SnSi$_3$ (C2/m)
functional: r2SCAN
heat of formation: 0.13 eV/atom

SrMgCu$_2$Si$_2$ (P-3m1)
functional: BLYP+SOC
remark: doubtful: it includes the strain energy of another functional's geometry
heat of formation: -0.25 eV/atom

RbCrSe$_2$ (R3m)
functional: PBEsol
heat of formation: -0.65 eV/atom

Fr$_2$Na$_3$Br$_2$Cl$_3$ (Cm)
functional: r2SCAN
heat of formation: -2.02 eV/atom